Computed values

crystal, symmetry, method, cohesive energy [eV/atom], experimental value
LiCuS, Cmcm, AFQMC, 3.528, -
SrO2 (strontium peroxide), Immm, AFQMC, 4.478, -
NaBO2 (sodium metaborate), C2/c, AFQMC, 5.536, -
NaGeNO, Pmmn, AFQMC, 4.107, -
fluorite-type barium bromide, -, AFQMC, 4.135, BaBr2 (Pnma): cohesive energy = 3.97 eV per atom
CsCl (cesium chloride), P6_3/mmc, AFQMC, 3.313, CsCl (Pm-3m): cohesive energy = 151.3 kcal/mol
Ba2TeBr2, R-3m, AFQMC, 4.085, -
PbS2 (lead(IV) sulfide), Pnnm, AFQMC, 3.414, -
KAgC2, P4/mmm, AFQMC, 4.389, -
Al2PAsO8, Cmmm, AFQMC, 5.374, -
PbB2SeS3, C2, AFQMC, 4.357, -
AlGeO3, P-31m, AFQMC, 5.689, -
rock-salt beryllium sulphide, -, AFQMC, 3.953, BeS (F-43m): cohesive energy = 200 kcal/mol (four-coordinate structure)
RbTlS, R3m, AFQMC, 2.875, -
AgBO2 (silver metaborate), C2/c, AFQMC, 5.220, -
cubic perovskite potassium trifluorozincate, -, AFQMC, 3.806, -